{"compound": "Li₃Sc₂AlS₆", "space_group": "C2/m", "method": "r2SCAN", "electron effective mass me* at 5° from a [mₑ]": 0.48, "conduction-band effective mass along b [mₑ]": 0.50, "me* (5° from c*) [mₑ]": 4.2}
{"compound": "ordered Rb₀.₂₅K₀.₇₅F", "space_group": "Cmmm", "method": "r2SCAN", "me*[001] [mₑ]": 0.53, "conduction-band effective mass along b [mₑ]": 0.53, "me*[100] [mₑ]": 0.54}
{"compound": "Rb₂DyHoTe₄", "space_group": "P2/m", "method": "r²SCAN+rVV10", "conduction-band effective mass along b [mₑ]": 0.41, "electron effective mass me* at 2° from a [mₑ]": 0.42, "me* (2° from c*) [mₑ]": 0.71}
{"compound": "RbMnBr₃", "space_group": "P6₃cm", "method": "r²SCAN+U+rVV10", "electron mass m* in the basal (ab) plane [mₑ]": 6.4, "me*[001] [mₑ]": 42}
{"compound": "Na₃PrI₆", "space_group": "C2", "method": "r²SCAN+rVV10", "electron mass in a direction 5° away from the perpendicular to the b–c plane [mₑ]": 1.3, "effective electron mass at 5° to the c direction [mₑ]": 1.6, "conduction-band effective mass along b [mₑ]": 1.7}
{"compound": "Al₄VO₇", "space_group": "Cmcm", "method": "r²SCAN+U", "conduction-band effective mass along b [mₑ]": 0.43, "me*[100] [mₑ]": 0.49, "me*[001] [mₑ]": 0.52}
{"compound": "Ca₂ZnMoN₄", "space_group": "Pmn2₁", "method": "r2SCAN", "me*[100] [mₑ]": 1.3, "me*[001] [mₑ]": 3.7, "conduction-band effective mass along b [mₑ]": 3.7}
{"compound": "GeSeCl₂", "space_group": "Pnna", "method": "r²SCAN+rVV10", "conduction-band effective mass along b [mₑ]": 0.64, "me*[100] [mₑ]": 0.72, "me*[001] [mₑ]": 1.6}
{"compound": "Li₃Mn₂O₅", "space_group": "P-1", "method": "r²SCAN+U", "effective electron mass along a direction 10° from [010] [mₑ]": 1.8, "electron mass in a direction 15° away from the perpendicular to the b–c plane [mₑ]": 2.9}
{"compound": "RbHg₂InTe₄", "space_group": "I222", "method": "r²SCAN+rVV10", "me*[100] [mₑ]": 0.16, "conduction-band effective mass along b [mₑ]": 0.31, "me*[001] [mₑ]": 0.51}
{"compound": "Sr₄NpN₅", "space_group": "I4", "method": "r2SCAN", "electron mass m* in the basal (ab) plane [mₑ]": 20, "me*[001] [mₑ]": 47}
{"compound": "Ba₂CeMoO₆", "space_group": "I4/m", "method": "r²SCAN+U", "electron mass m* in the basal (ab) plane [mₑ]": 4.2}
{"compound": "C6H14O", "space_group": "C2/m", "method": "r²SCAN+rVV10", "conduction-band effective mass along b [mₑ]": 0.87, "electron effective mass at 29° from [101] [mₑ]": 1.2, "electron effective mass at 17° from [10−1] [mₑ]": 1.3}
{"compound": "Na₈P₈O₂₄·6H₂O", "space_group": "P-1", "method": "r2SCAN", "electron effective mass at 17° from [1−10] [mₑ]": 0.58, "electron effective mass at 10° from [110] [mₑ]": 0.61, "me* (8° from c*) [mₑ]": 0.63}
{"compound": "Ba₃SnCl₈", "space_group": "I4/mmm", "method": "r²SCAN+rVV10", "electron mass m* in the basal (ab) plane [mₑ]": 0.74, "me*[001] [mₑ]": 46}
{"compound": "GaSiF₅", "space_group": "Immm", "method": "r2SCAN", "me*[100] [mₑ]": 0.36, "conduction-band effective mass along b [mₑ]": 36}
{"compound": "TaSeO5", "space_group": "P1", "method": "r2SCAN", "electron effective mass me* at 20° from a [mₑ]": 0.67, "electron effective mass at 4° from [1−11] [mₑ]": 1.7, "electron effective mass at 6° from [111] [mₑ]": 3.4}
{"compound": "C₃₀H₃₂Cl₂Cu₂N₆O₂S₂", "space_group": "C2/m", "method": "r²SCAN+rVV10", "effective electron mass at 7° to the c direction [mₑ]": 2.6, "electron mass in a direction 7° away from the perpendicular to the b–c plane [mₑ]": 22, "conduction-band effective mass along b [mₑ]": 35}
{"compound": "Ho₂O₂(CN₂)", "space_group": "P-3m1", "method": "r2SCAN", "electron mass m* in the basal (ab) plane [mₑ]": 0.60, "me*[001] [mₑ]": 1.2}
{"compound": "CsPrTiS₄", "space_group": "P2₁/m", "method": "r²SCAN+rVV10", "conduction-band effective mass along b [mₑ]": 1.0, "effective electron mass at 11° to the c direction [mₑ]": 4.0, "electron mass in a direction 11° away from the perpendicular to the b–c plane [mₑ]": 5.7}
{"compound": "NbI2Br2", "space_group": "Immm", "method": "r²SCAN+rVV10", "me*[001] [mₑ]": 1.3, "me*[100] [mₑ]": 2.4, "conduction-band effective mass along b [mₑ]": 3.1}
{"compound": "TlAg2InBr6", "space_group": "R3", "method": "r²SCAN+rVV10", "electron mass m* in the basal (ab) plane [mₑ]": 0.82, "me*[001] [mₑ]": 2.0}
{"compound": "Ba₃Y₂O₅Cl₂", "space_group": "I4/mmm", "method": "r2SCAN", "electron mass m* in the basal (ab) plane [mₑ]": 0.53, "me*[001] [mₑ]": 1.1}
{"compound": "HgPbP₁₄", "space_group": "Pnma", "method": "r2SCAN", "me*[001] [mₑ]": 0.70, "conduction-band effective mass along b [mₑ]": 1.1, "me*[100] [mₑ]": 2.0}
{"compound": "tolbachite (CuCl₂)", "method": "r²SCAN+rVV10", "electron mass in a direction 29° away from the perpendicular to the b–c plane [mₑ]": 3.0, "conduction-band effective mass along b [mₑ]": 7.3}
{"compound": "SrHf(PO₄)₂", "space_group": "P-3", "method": "r2SCAN", "electron mass m* in the basal (ab) plane [mₑ]": 1.0, "me*[001] [mₑ]": 1.2}
{"compound": "C₂₀H₁₅NO₃", "space_group": "P-1", "method": "r²SCAN+rVV10", "me*[100] [mₑ]": 4.7}
{"compound": "C₁₁H₈AgN₃O₃S", "space_group": "P-1", "method": "r²SCAN+rVV10", "electron effective mass at 10° from [01−1] [mₑ]": 8.4, "electron mass in a direction 10° away from the perpendicular to the b–c plane [mₑ]": 16, "effective electron mass along a direction 21° from [010] [mₑ]": 37}
{"compound": "C₁₁H₁₂Cl₂", "space_group": "P-1", "method": "r²SCAN+rVV10", "electron effective mass at 2° from [1−10] [mₑ]": 2.0, "electron effective mass at 23° from [110] [mₑ]": 19}
{"compound": "ScInF₆", "space_group": "R-3", "method": "r2SCAN", "electron mass m* in the basal (ab) plane [mₑ]": 0.74, "me*[001] [mₑ]": 0.70}
{"compound": "CsPdScCl₆", "space_group": "P312", "method": "r²SCAN+rVV10", "electron mass m* in the basal (ab) plane [mₑ]": 8.6}
{"compound": "RbH₂Cl₃", "space_group": "C2/c", "method": "r2SCAN", "electron effective mass me* at 9° from a [mₑ]": 0.42, "conduction-band effective mass along b [mₑ]": 0.43, "me* (9° from c*) [mₑ]": 0.50}